* Ga2O3 (space group R3m), Si substituting for Ga (5-fold site), 1 in 14: MACE-MPA-0 (machine-learned potential) substitution energy -2.0 eV
* NpB12(001) surface (space group Fm-3m, no. 225), 11.1 Å thick layer: PBEsol+SOC (remark: doubtful) surface energy 4.1 J/m²
* CoPdGe4 (space group R-3m, no. 166), neutral palladium-on-cobalt antisite (PdCo), supercell size: 24 atoms, reference: pure elements: r2SCAN formation energy 0.0 eV
* ZrTiAu6 (space group C2/m, no. 12), neutral titanium-on-gold antisite (TiAu) (next to 8 Au, 2 Ti and 2 Zr), 32-atom host supercell: r2SCAN density of states within about 0.4 eV of the Fermi level 0.680 states/eV per atom
* TiIrCo4 (space group F-43m, no. 216), niobium substituting for titanium (NbTi), 12.5% Nb substitution: PBEsol lattice constant a 6.562 Å, mean distance from the doped site to its 16 nearest neighbours 2.760 Å, change in volume per atom 0.188 %
* La2Rh2Pd(100) surface (space group P4/mbm, no. 127), 11.0 Å thick layer: r2SCAN+SOC (remark: doubtful: it includes the strain energy of another functional's geometry) surface energy 1.1 J/m²
* Ta2NbWC2 (space group P3m1, no. 156): PET-OMat-S (machine-learned potential) bulk modulus 243 GPa
* Cu2MoSe4 (space group P-42m, no. 111), two-dimensional crystal, 2 ML: rev-vdW-DF2 ionization energy 5.4 eV
* PdTl2Cl6 (space group Fm-3m): PET-MAD-S 1.6 (machine-learned potential) volume 26 Å³ per atom
* Sr2As (space group I4/mmm, no. 139), germanium substituting for arsenic (GeAs), 1/10 substitution: PBEsol calculated gap between filled and empty levels 0.000 eV
* Sc2Fe3Ir (space group R-3m, no. 166), neutral scandium-on-iron antisite (ScFe), 24-atom host supercell: PBEsol density of states within about 0.4 eV of the Fermi level 0.904 states/eV per atom, spin polarisation near the Fermi level -9.08 %, net spin moment of the cell 15.75 μB, largest spin moment on one atom 1.827 μB
* TiSe2(001) surface (space group Fd-3m, no. 227), 10.0 Å thick layer: PBEsol work function 5.4 eV
* Ti2Ag (space group I4/mmm), Bi substituting for Ag, 1 in 9: PBEsol substitution energy 0.1 eV
* Pt2Cu3 (space group Pm, no. 6), neutral platinum-on-copper antisite (PtCu) (site 1 of 6), Cu-rich case, periodic cell with 30 atoms: SevenNet-0 (machine-learned potential) formation energy -0.2 eV
* KAuCl2 (space group C2/m), (100) surface, 4.1 Å film: PBEsol (remark: doubtful) distance between the film's outermost nuclei 1.682 Å
* MnRhCoGa(110) surface (space group F-43m, no. 216), 6.2 Å thick layer: PBEsol+DMFT calculated band gap 0.0 eV
* Ru4Ir3RhCo6 (space group Pm, no. 6): r2SCAN density of states within about 0.4 eV of the Fermi level 1.006 states/eV per atom, spin polarisation near the Fermi level -31.76 %, largest spin moment on one atom 2.025 μB
* SrCaScAgTe4 (space group P2/m, no. 10): PET-OMAD-S (machine-learned potential) (remark: doubtful: the cell and its end members may not have kept one structure) energy of mixing from Ca2ScAgTe4 and Sr2ScAgTe4 in the P2/m structure -9.420 meV/atom
* LaPd4Sn2 (space group P42/mnm), (001) surface, 10.6 Å film: rev-vdW-DF2 density of states within about 0.2 eV of the Fermi level 0.784 states/eV per atom
* YSc3Sb4 (space group Cmmm), Ca substituting for Sc (site 1 of 2), 1 in 12: HSE06 substitution energy 0.8 eV
* Fe5Ni (space group C2/m, no. 12): HSE03 (remark: not the ground state) calculated band gap 0.0 eV
* ScZrIrAg(110) surface (space group F-43m, no. 216), 4.7 Å thick layer: PBEsol work function 3.7 eV
* MoSi2-type Ti2Pd (space group I4/mmm), Pt substituting for Pd, 5.56% Pt: r2SCAN+D3(BJ)-ATM density of states within about 0.4 eV of the Fermi level 0.680 states/eV per atom
* Ta6Nb5 (space group C2/m, no. 12): PBEsol density of states within about 0.4 eV of the Fermi level 1.344 states/eV per atom